Computed values

At the HSE06+D3 level, KInS2 (I4/mcm) shows a calculated band gap of 3.38 eV. At the DFT (r2SCAN) level, monoclinic Cs$_2$BeSiTe$_4$ (C2, no. 5) shows a mean atomic volume of 39.7 Å^3/atom. According to hybrid DFT (HSE06), Cd2SiTe4 (I-4) has a calculated band gap of 1.85 eV. At the DFT (r2SCAN) level, the hcp Fe (10$\bar{1}$3) surface (P6$_3$/mmc, no. 194) (remark: perhaps lowered by a distortion) shows an E$_{surf}$ of 1.72 J/m^2. Experiment gives Fe (bcc, Im-3m) a mean surface energy of 2.1 J/m². At the DFT (r2SCAN) level, GaAl(BO3)2 (R-3) shows a shear modulus of 134 GPa and an E of 334 GPa. At the DFT (r2SCAN) level, monoclinic GdV$_3$O$_6$ (C2/m, no. 12) shows a maximum local moment m$_{max}$ of 6.85 Bohr magnetons, a magnetisation μ$_{0M}$ of 0.00 T and a min(E$_{non}$-FM) − E$_{FM}$ of -74 meV per magnetic atom. At the DFT (r2SCAN) level, orthorhombic Ti$_{29}$N$_{32}$ (Pmm2, no. 25) shows a calculated band gap of 0.00 eV. According to DFT-PBEsol, hexagonal Nb$_2$PSe$_2$ (P6$_3$/mmc, no. 194) has a shear modulus of 38 GPa and an E of 96 GPa. According to r²SCAN+rVV10, orthorhombic CsCuSiTe$_2$S (C222$_1$, no. 20) has a crystallographic density D$_x$ of 4.59 g/cm³ and a cohesive energy of the solid of 3.54 eV/atom. At the hybrid DFT (HSE06) level, tetragonal ZrMo$_2$O$_8$ (P4/nnc, no. 126) shows a calculated E$_g$ (direct) of 4.44 eV and a calculated E$_g$^SOC of 4.34 eV. At the DFT (r2SCAN) level, the Cu₃NdNi₄O₁₂ (011) surface (Immm) shows an E$_{surf}$ of 0.63 J/m^2. According to r²SCAN+U, at the ground state's structure, tetragonal YOBr (P4/nmm, no. 129) has an estimated energy separation from the Ce³⁺ 5d state to the conduction band minimum of 0.97 eV.